Computed values

Calculations on a Co atom (in C6H5CoO; bonded to 6 C, and to 2 Mo of the surface) of the adsorbed product of the step CoCp(CO)2 → Co(C5H5)(CO)* + CO* on bare Mo(110) (coverage 0.89 per nm²) with r2SCAN+rVV10 (remark: the product may have lower forms) yield a smallest bonded Co–C distance of 1.90 angstrom, a distance from Co to its farthest bonded C neighbor of 2.09 angstrom, a length of the shortest bond from cobalt to surface molybdenum of 2.43 angstrom, a longest adsorbate–surface Co–Mo bond of 2.62 angstrom and a perpendicular height above the outermost heavy atom of the adsorbate-free substrate of 1.9 angstrom.
With HSE06-D3(BJ)//r2SCAN+rVV10, we obtain for the reaction Hf* + 4 F* + Hacac(g) → Hf vacancy + HfF3(acac)(g) + HF(g) at a top Hf atom (originally bonded to 6 F) on (100) surface of HfF4 (1.52 nm² surface cell) (remark: r2SCAN+rVV10 missed its lab check on which materials etch) a total reaction energy per atom removed of 2.93 eV.